DFT results

Q: What does r2SCAN-D4//ωB97X-D3(BJ) give for the gas-phase ion-pair formation e⁻ + ZrCl3(dmp) → ZrCl2(dmp)⁺ + Cl⁻ + e⁻ (dmp: 3-dimethylaminopropyl) (remark: not checked against measurements)?
A: The thermochemical threshold at 0 K is 6.93 eV.

Task: estimate the scalar-relativistic Hartree-Fock result for a free pair of neutral technetium and platinum atoms (pair energy minus the sum of the isolated-atom energies, lowest state found) (remark: not checked against measurements).
Answer: interatomic potential energy U(r) at r = 0.9 Å 413.2 eV and interatomic potential energy U(r) at r = 1 Å 250.3 eV